Computed values

According to DFT (PBEsol), the band of the Si-H stretch of SiH bonded to Si (one mode per cell) at the reacting site after the step SiH3* → SiH* + H2(g) (at two bonded surface atoms (Si-SiH3 and Si-H)) on otherwise H-saturated Si(110) surface (lateral cell size 1.3 nm²) (remark: the product may have lower forms) has a harmonic wavenumber of 1936 1/cm.